Computed values

Mg2TiO4 (P4122), (100) surface, ending in Mg3TiO4 over 2 O and 2 Mg, from the bulk band edges by r²SCAN -> ionization energy 7.17 eV
AgAlGe$_2$O$_6$ (C2/c), (110)-oriented surface, outermost layer half a layer of O, subsurface half a layer of O and Ag, from the bulk band edges by HSE -> electron affinity 5.51 eV
Rh3ZnIn3 (R-3m), (01-12) surface, ending in half a plane of RhZnIn over Rh2In2 by r²SCAN -> outer atoms move out from slab middle (Rh) -0.29 Å, outer atoms move out from slab middle (Zn) -0.41 Å, outer atoms move out from slab middle (In) 0.08 Å
PuSn$_3$ (Pm-3m), (110)-oriented surface, outermost layer half a layer of PuSn, subsurface 2 Sn by r²SCAN -> moment within spheres of topmost atoms (Pu) 5.29 μB
Li$_2$B$_6$O$_9$F$_2$ (Cc), O-site vacancy, Wyckoff position 4a (0.25, 0.31, 0.57) by r²SCAN with HSE06 band edges (remark: further charges may be stable) -> transition level above valence band (+2/0) 3.64 eV, transition level below conduction band (+2/0) 4.47 eV
Na$_5$Pr$_4$Si$_4$O$_{16}$F (I-4), S replacing F, under the most favorable growth conditions for the defect by r²SCAN with HSE06 band edges (remark: further charges may be stable) -> formation energy with Fermi level in mid gap 1.60 eV
Sr$_2$RhTaO$_6$ (I4/m), O-site vacancy, Wyckoff site 8h, x = 0.22, y = 0.29, z = 0 by r²SCAN with HSE06 band edges (remark: further charges may be stable) -> zero phonon line (electron capture at charge +1) 1.64 eV, relaxation energy (electron capture at charge +1) 0.76 eV, mean phonon energy (electron capture at charge +1) 49 meV, lower bound on the Huang Rhys factor (electron capture at charge +1) 15.3, classical barrier to nonradiative capture (electron capture at charge +1) 0.26 eV, emission peak if radiative (electron capture at charge +1) 0.88 eV
KLaTe$_2$ (R-3m), H at an interstitial site by HSE -> transition level above valence band (+1/-1) 1.10 eV, transition level below conduction band (+1/-1) 1.11 eV
ilmenite-type zinc metastannate (R-3), Cl replacing O by r²SCAN with HSE06 band edges -> transition level above valence band (+1/0) 3.34 eV, transition level below conduction band (+1/0) 0.02 eV
V2WO6 (P42/mnm), neutral O vacancy, site 8j at 0.3 0.3 0.34, O-rich by r²SCAN+U -> change of net moment 2 μB
BaSn$_2$O$_3$ (C2/c), H at an interstitial site by HSE -> transition level above valence band (+1/-1) 1.34 eV, transition level below conduction band (+1/-1) 0.38 eV
α-quartz silica (P3$_2$21), complex formed by Ge replacing Si and S replacing O by PBE0 -> binding energy (positive if they attract) (Ge_Si(0) + S_O(+1) → Ge_Si–S_O(+1)) 0.45 eV, binding energy (positive if they attract) (Ge_Si(0) + S_O(0) → Ge_Si–S_O(0)) 0.67 eV, binding energy (positive if they attract) (Ge_Si(-1) + S_O(0) → Ge_Si–S_O(-1)) 1.03 eV
CuAlSnSe4 (I-4), Si on Al's site, in the growth that favours it most by r²SCAN+rVV10 with HSE06 band edges -> formation energy with Fermi level in mid gap 0.34 eV
BaTb$_2$S$_4$ (Pnma), Ba-on-Tb antisite defect, 4c site (0.07, 0.25, 0.39), most favorable growth conditions for this defect by r²SCAN+rVV10 with HSE06 band edges (remark: further charges may be stable) -> formation energy with Fermi level in mid gap 0.80 eV
trigonal tellurium, Cu at an interstitial site by r²SCAN+rVV10 with HSE06 band edges -> transition level above valence band (+1/0) 0.60 eV, transition level below conduction band (+1/0) 0.00 eV
LuSI (Pmmn) by r²SCAN+rVV10 -> exfoliation energy 12.3 meV/Å², exfoliation energy 44 meV/atom, layer ionisation energy 6.71 eV, layer electron affinity 3.69 eV
24R-silicon carbide, interstitial C by r²SCAN with HSE06 band edges -> emission width at 300 K (electron capture at charge +2) 0.52 eV
K$_3$NbSe$_4$ (Pnma), Ba replacing K, crystallographic site 8d, x/a = 0.06, y/b = 0.55, z/c = 0.29 by r²SCAN+rVV10 with HSE06 band edges (remark: further charges may be stable) -> zero phonon line (hole capture at charge 0) 1.98 eV, relaxation energy (hole capture at charge 0) 0.40 eV, mean phonon energy (hole capture at charge 0) 23 meV, lower bound on the Huang Rhys factor (hole capture at charge 0) 17.4, classical barrier to nonradiative capture (hole capture at charge 0) 1.57 eV, emission peak if radiative (hole capture at charge 0) 1.58 eV
BaRhIn$_3$ (Cmmm), (110)-oriented surface, outermost layer In, subsurface In and Ba by r²SCAN -> work function 4.21 eV
Bi2MgO4 (C2/m), Li on Mg's site, in the growth that favours it most by r²SCAN with HSE06 band edges -> formation energy with Fermi level at valence band top (charge +1) 1.04 eV, formation energy with Fermi level at valence band top (charge 0) 1.07 eV, formation energy with Fermi level at valence band top (charge -1) 1.66 eV
Ca$_5$P$_3$H (P6$_3$/mcm), (10-11)-oriented surface, outermost layer half a layer of Ca$_2$H, subsurface P, from the bulk band edges by r²SCAN -> ionization energy 3.09 eV
Na$_2$PdO$_2$ (Immm), N replacing O, under the most favorable growth conditions for the defect by r²SCAN with HSE06 band edges -> formation energy with Fermi level in mid gap 2.30 eV
Y3IrO6 (R-3), (10-11) surface, ending in half a plane of Ir over O and O by r²SCAN -> theoretical gap at face 0.00 eV
NiInGaF$_6$ (P312), (11-22)-oriented surface, outermost layer F, subsurface NiInGaF$_4$, from the bulk band edges by r²SCAN+U -> electron affinity 3.05 eV